DFT results

At the r2SCAN meta-GGA level, Co2WGa (Fm-3m) shows a shear modulus of elasticity of 101 GPa and a Young's modulus of 264 GPa.